* TaN (space group P-62m), I migration by the interstitial mechanism, at rest I takes a site of N and pushes that atom out, at the highest saddle for diffusion along [001], I next to 6 Ta and 8 N, host Ta displaced off the lattice sites: r2SCAN minimum I-Ta distance 2.44 Å, minimum I-N distance 2.46 Å, off-centre distance of iodine from the closest ideal tantalum site (vacated) 1.43 Å
* amorphous HfO2 surface with F at an areal density of 6.7 atoms/nm², N atom (bonded to 2 C and Si, and to Hf of the surface; one of 2 alike) of intact adsorbed SiMe2(NMe2)2, adsorbate coverage of 0.84 per nm²: r2SCAN+rVV10 (remark: one small patch, and a learned potential made the glass; the surface is metastable, as it has a lower form) minimum N–C bond length 1.49 Å, maximum bond distance r_max(N–C) 1.50 Å, r(N-Si) 1.81 Å, bond length between adsorbate N and surface Hf 2.58 Å, vertical position with respect to the top non-H surface atom prior to adsorption -0.2 Å
* amorphous In-Ga-Zn-O (In:Ga:Zn = 10:1:1), O atom (bonded to 2 In, 1 Ga and 1 Zn at 1.87 to 2.55 Å), non-defective cell, melt-quench realization 7: HSE06 on r2SCAN geometries (remark: such values missed their lab check; a learned potential made the glass) electric quadrupole coupling constant C_Q of the O-17 nucleus -1.71 MHz
* germanium (100) surface (2×1) whose dimers each carry one hydrogen atom and one OH group, with all the groups on the same side of the row, surface O atom (bonded to H and Ge, and to Al of the adsorbate; 0.1 Å below the adsorbate-free surface's top heavy atom) beside the adsorbed product of the step O-H* + AlMe2(OiPr) → O-AlMe(OiPr)* + CH4, adsorbate coverage of 0.78 per nm²: PBEsol ΔSCF on r2SCAN+rVV10 geometries (remark: its lab check passed, but had no case like this; the product may have lower forms) O 1s binding energy (referenced to the vacuum level of the adsorbate-free surface, calibrated to one measured line) 537.39 eV
* In-Zn-O in the amorphous phase (In:Zn at. ratio 5:1), In atom (bonded to 5 O; to 6 O without the defect; 2.26 Å from the defect) at an O vacancy (charge +2; the missing O was bonded to 3 In and 1 Zn; nearest metals Zn at 1.3 Å, In at 2.3 Å, In at 2.4 Å, In at 2.9 Å and Zn at 3.2 Å): r2SCAN (remark: not checked against measurements; a learned potential made the glass; includes a lasting rearrangement of the glass; without the cell's charged background, about 0.2 eV higher per unit of positive charge; with the core hole its sign may differ) ΔEB(In 1s, initial state) with respect to the pristine-film In average -0.42 eV, change in the atom's initial-state In 1s binding energy on introducing the defect 0.10 eV
* amorphous In-Ga oxide (In:Ga = 2:1), 48 In atoms, defect-free, quenched sample 3: HSE06 on r2SCAN geometries (remark: such values missed their lab check, which had only other elements; a learned potential made the glass) all-site mean magnitude of C_Q (e²qQ/h) for ¹¹⁵In 200 MHz, average absolute ¹¹⁵In NQCC (C_Q) across the 17 sites bonded to 5 O atoms 237 MHz, average absolute ¹¹⁵In NQCC (C_Q) across the 30 sites bonded to 6 O atoms 180 MHz
* Ga-Zn-O in the amorphous phase (Ga:Zn at. ratio 5:1), O atom (bonded to 3 Ga; 2.87 Å from the defect) at an O vacancy (charge +2; the missing O was bonded to 2 Ga and 1 Zn; nearest metals Zn at 2.1 Å, Ga at 2.4 Å, Ga at 2.6 Å, Ga at 2.9 Å and Ga at 3.2 Å): HSE06 on r2SCAN geometries (remark: such values missed their lab check; a learned potential made the glass) electric quadrupole coupling constant C_Q of the O-17 nucleus 6.62 MHz
* clean α-Al2O3(1-102) surface, ordered monolayer of the amine C12H27N (R-NH2 → RNH2*, R = dodecyl), 2.74 × 10¹⁴ molecules/cm², 2 per cell: BEEF-vdW on rev-vdW-DF2 geometries (remark: not checked against measurements) energy change per molecule on reaction of the gas with the uncoated surface (negative if energy is released) -2.12 eV
* Ga-Zn-O in the amorphous phase (Ga:Zn at. ratio 1:1), O atom (bonded to 1 Ga and 3 Zn; 2.65 Å from the defect) at an O vacancy (charge +2; the missing O was bonded to 1 Ga and 3 Zn; nearest metals Ga at 2.2 Å, Zn at 2.7 Å, Zn at 2.8 Å, Zn at 2.8 Å and Zn at 3.1 Å): LAK on r2SCAN geometries (remark: such values missed their lab check; a learned potential made the glass; includes a lasting rearrangement of the glass) electric quadrupole coupling constant C_Q of the O-17 nucleus -2.83 MHz
* gallium(III) arsenide (GaAs), As_Ga–O_As complex, charge 0, spin 1/2, about C3v symmetry, nucleus: Ga with 4 As at 2.45 to 2.46 Å, 11.96 Å from the atom with the most spin, mean of 3 alike: PBEsol on HSE06 geometries (remark: this charge is never the stable one; the cell is far too small for this state) Voronoi spin population of the atom 0.007 electrons
* a shorted capacitor of wurtzite AlN (0001) between Pt(111) electrodes, 8 cation planes thick, fcc Pt strained to fit the film, abrupt single-domain model, with 1/3 N added for each outermost cation at its top interface, polarized away from the top interface: TASK on r2SCAN+rVV10 geometries (remark: not checked against measurements; an electrode reconstructed) through-thickness electric field in the film (positive along P, negative against it) 5.8 MV/cm
* CH3N(CH2)CH2 adsorbed on Al/Cu-terminated η2-CuAl(001) (axes b < c < a): rev-vdW-DF2 net atoms-in-molecules (AIM) charge of the adsorbate -1.51 e, work function change upon adsorption at one adsorbate per 1.23 nm² -0.37 eV, highest harmonic vibrational frequency of the adsorbate 3014 cm^-1